Calculations on Y6HfS8 (Fm-3m) with r²SCAN yield a principal EFG component V_zz at the Y site of -0.49 ×10²¹ V/m², an EFG asymmetry (Y) of 0.34 and a principal EFG component V_zz at the Hf site of 0.00 ×10²¹ V/m².
Calculations on orthorhombic CuScSb2S5 (Cmc21) with r2SCAN+rVV10 shifted to the HSE06 gap yield a calculated absorption edge offset above E_g of 0.27 eV, a threshold energy for direct absorption of 10 per micrometer of 2.66 eV, an α_direct at λ = 589 nm of 2.4 per μm and an ideal solar conversion efficiency of a 0.5 micron thick PV cell without phonon-assisted absorption of 21.3 %.
With r²SCAN, we obtain for trigonal CaCo2P2 (P-3m1) a V/N of 16 Å³ per atom.
With r2SCAN+rVV10, we obtain for Bi8S9 (R-3m) a formation enthalpy of -0.4 eV atom⁻¹.
Calculations on Y4PS3 (Cmmm) with r²SCAN yield a calculated bandgap of 0.0 eV.
Calculations on NbMoSi4 (P2) with r²SCAN yield a Bader volume averaged over Nb sites of 13.2 Å^3, a Bader volume averaged over Mo sites of 14.6 Å^3 and a Bader volume averaged over Si sites of 13.9 Å^3.
With r²SCAN, we obtain for V3Cr2Au (P4/mmm) a J_s of 0.22 T and a spin polarization at the Fermi level of 72 %.
With HSE06, we obtain for orthorhombic MgAlTiS4 (Imma) a highest Ti on-site moment magnitude within atom-centered spheres of 0.80 Bohr magnetons.
With r2SCAN+rVV10, we obtain for triclinic C17H17BrO4 (P-1) a principal EFG component V_zz at the Br site of 73.6 ×10²¹ V/m², an EFG asymmetry (Br) of 0.13, a size of the Br NMR quadrupolar coupling C_Q of 549 MHz and a highest nuclear quadrupole resonance frequency of bromine of 276 MHz.
Calculations on U2SnS6 (C2/m) with r2SCAN+rVV10 yield a calculated bandgap of 0.9 eV.
Calculations on monoclinic YAlSe3 (Pm) with r2SCAN+rVV10 yield an electron effective mass m_e* at 4° from the (001) normal of 0.34 m_e, a conduction-band effective mass along b of 0.46 m_e and an electron mass 4° off the a-axis of 1.9 m_e.
With r²SCAN, we obtain for 211 MAX phase Nb2AlC an average net Bader charge per Nb atom of 1.06 e, an average net Bader charge per Al atom of -0.28 e and an average net Bader charge per C atom of -1.84 e.
With r²SCAN, we obtain for tetragonal Sc4Sb2N (I4/mmm) a mean interband ε″ (800–2500 nm) of 25.
Calculations on orthorhombic Sc6In5Ga (Cmmm) with r²SCAN yield a calculated bandgap of 0.0 eV.
With r2SCAN+rVV10, we obtain for monoclinic Sr3Ca2LaTe6 (C2/m) a DOS at the Fermi level (SOC included) of 0.23 per eV per atom.
Calculations on rhombohedral K3La3USe8 (R-3m) with r2SCAN+rVV10 yield a Bader volume averaged over K sites of 22.2 Å^3, a Bader volume averaged over La sites of 22.4 Å^3, a Bader volume averaged over U sites of 21.1 Å^3 and a Bader volume averaged over Se sites of 41.5 Å^3.